* ordered Hf$_{0.5}$Zr$_{0.5}$O$_{2}$ (P$\bar{1}$), $\mathrm{Ti_{Zr}}$, atomically ordered alloy, growth limit most favourable to defect formation, titanium and zirconium chemical potentials of -7.8 and -9.04 eV, respectively, measured from the elements: r2SCAN with HSE06 band edges (remark: not checked against measurements) formation energy with Fermi level at valence band top (charge 0) 0.48 eV, formation energy with Fermi level at valence band top (charge -1) 4.47 eV, formation energy with Fermi level at valence band top (charge -2) 9.47 eV, formation energy with Fermi level in mid gap 0.48 eV
* monoclinic zirconia, $\mathrm{Mg_{Zr}}$, dopant-favourable growth limit, (Δμ_Mg, Δμ_Zr) = (-4.85, -9.04) eV with respect to the elements: r2SCAN with HSE06 band edges (remark: not checked against measurements) formation energy with Fermi level at valence band top (charge 0) 3.22 eV, formation energy with Fermi level at valence band top (charge -2) 5.73 eV, formation energy with Fermi level in mid gap 0.52 eV
* alpha-TeO2 (P41212), Sn on Te's site, in the growth that favours it most, with chemical potentials relative to the elements of -2.64 eV for Sn and 0 eV for Te: r2SCAN with HSE06 band edges (remark: not checked against measurements) formation energy with Fermi level at valence band top (charge 0) 2.09 eV, formation energy with Fermi level at valence band top (charge -1) 4.45 eV, formation energy with Fermi level at valence band top (charge -2) 6.85 eV, formation energy with Fermi level in mid gap 2.09 eV
* Al$_{7}$BN$_{8}$ (Cm), $\mathrm{Mg_{Al}}$, ordered alloy, Wyckoff 4b, NN: 4 N, d$_{avg}$ = 1.90 Å, growth limit of lowest defect formation energy, Δμ(Mg) = -0.85 eV, Δμ(Al) = -2.23 eV vs. elements: r2SCAN with HSE06 band edges (remark: the host itself is unstable; the chemical potentials are unsure; an unsure finite-size correction; not checked against measurements) formation energy with Fermi level at valence band top (charge +3) -0.34 eV
* wurtzite aluminum nitride, $\mathrm{Si_{i}}$, under the most favourable growth conditions for the dopant, Δμ_Si = 0 eV relative to the elemental phase: r2SCAN with HSE06 band edges (remark: a lower state may be missing; not checked against measurements) formation energy with Fermi level at valence band top (charge +1) 6.40 eV, formation energy with Fermi level at valence band top (charge 0) 9.82 eV, formation energy with Fermi level at valence band top (charge -1) 13.86 eV, formation energy with Fermi level at valence band top (charge -2) 18.64 eV, formation energy with Fermi level at valence band top (charge -3) 25.00 eV
* cubic boron arsenide (F$\bar{4}$3m), $\mathrm{Si_{i}}$, under the most favourable growth conditions for the dopant, Δμ_Si = -0.33 eV relative to the elemental phase: r2SCAN with HSE06 band edges (remark: a lower state may be missing; not checked against measurements) formation energy with Fermi level at valence band top (charge +2) 6.46 eV, formation energy with Fermi level at valence band top (charge +1) 7.54 eV, formation energy with Fermi level at valence band top (charge 0) 8.38 eV, formation energy with Fermi level at valence band top (charge -1) 9.89 eV, formation energy with Fermi level at valence band top (charge -2) 12.07 eV, formation energy with Fermi level in mid gap 8.29 eV
* rhombohedral BaTiO3 (R3m), interstitial H, in the growth that favours it most, with chemical potentials relative to the elements of -0.71 eV for H: r2SCAN with HSE06 band edges (remark: a lower state may be missing; not checked against measurements) formation energy with Fermi level at valence band top (charge +1) -1.52 eV, formation energy with Fermi level at valence band top (charge -1) 6.58 eV, formation energy with Fermi level in mid gap 0.46 eV
* α-As2Te3 (C2/m), Na on As's site, on the 4i site with 3 Te neighbours at a mean 2.66 Å, in the growth that favours it most, with chemical potentials relative to the elements of -1.83 eV for Na and 0 eV for As: r2SCAN+rVV10 with HSE06 band edges (remark: a lower state may be missing; not converged with the cell's size; the defect may not keep this charge in a larger cell; not checked against measurements) formation energy with Fermi level at valence band top (charge +1) 1.12 eV
* zinc-blende indium antimonide (F$\bar{4}$3m), $\mathrm{Al_{In}}$, dopant-favourable growth limit, (Δμ_Al, Δμ_In) = (-0.07, 0) eV with respect to the elements: r2SCAN+rVV10 with HSE06 band edges (remark: an unsure finite-size correction; not checked against measurements) formation energy with Fermi level at valence band top (charge 0) 0.06 eV, formation energy with Fermi level in mid gap 0.06 eV
* indium gallium zinc oxide (ZnInGaO$_{4}$) (R3m), $\mathrm{Au_{i}}$, under the most favourable growth conditions for the dopant, Δμ_Au = 0 eV relative to the elemental phase: r2SCAN with HSE06 band edges (remark: a lower state may be missing; the guest may have taken a host atom's site; an unsure finite-size correction; not checked against measurements) formation energy with Fermi level at valence band top (charge +3) -0.28 eV
* C-type yttrium oxide, $\mathrm{Mg_{Y}}$, 24d Wyckoff site, 6 O neighbors at an average of 2.28 Å, most favourable growth conditions, Δμ_Mg = -4.85 eV and Δμ_Y = -8.04 eV relative to the elemental phases: r2SCAN with HSE06 band edges + a polaron self-interaction correction (remark: not checked against measurements) formation energy with Fermi level at valence band top (charge 0) 2.33 eV
* 2H-WS2 (P63/mmc), Ru on W's site, in the growth that favours it most, with chemical potentials relative to the elements of 0 eV for Ru and -0.53 eV for W: r2SCAN+rVV10 with HSE06 band edges (remark: a lower state may be missing; not checked against measurements) formation energy with Fermi level at valence band top (charge -1) 3.74 eV, formation energy with Fermi level at valence band top (charge -2) 5.44 eV